{"compound": "Rh3Fe2YSb3", "space_group": "Imm2", "method": "r²SCAN", "density ρ [g/cm³]": 8.11, "energy above the convex hull of competing phases [meV atom⁻¹]": 143, "cohesive energy (E_coh) [eV per atom]": 4.63, "electronic DOS g(E_F) [per eV per atom]": 0.29}
{"compound": "CrO2", "space_group": "I4/m", "method": "r²SCAN", "largest atomic magnetic moment [Bohr magnetons]": 1.80, "saturation magnetisation μ_0M_s [T]": 0.67, "absolute value of the spin polarization at E_F [%]": 100, "energy change from FM to the most stable non-FM ordering [meV per magnetic atom]": 53, "lab value": "CrO2 (rutile, P42/mnm): saturation magnetisation = 0.647 T (293 K)"}
{"compound": "Nb2MnTeS3", "space_group": "Pc", "method": "r²SCAN+rVV10", "ΔE_f [eV per atom]": -1.07}
{"compound": "InGeSe3", "space_group": "P-31m", "method": "vdW-DF3-opt2", "net magnetization [μB/atom]": 0.00}
{"compound": "Ba2Fe3As4", "space_group": "Ibam", "method": "r²SCAN", "average volume per atom [Å³/atom]": 23.7}
{"compound": "RhMoGeAs", "space_group": "Pmn21", "method": "r²SCAN", "average volume per atom [Å³/atom]": 16.1}
{"compound": "Rh6Ti2B", "space_group": "Fm-3m", "method": "GGA-PBEsol", "ΔE_f [eV per atom]": -0.70}
{"compound": "MnY2S4", "space_group": "Fd-3m", "method": "r²SCAN", "ΔE_f [eV per atom]": -2.02}